Crystal; Symmetry; Theory; Theoretical energy gap [eV]
CaCo2In5; Immm; DFT-r2SCAN; 0.00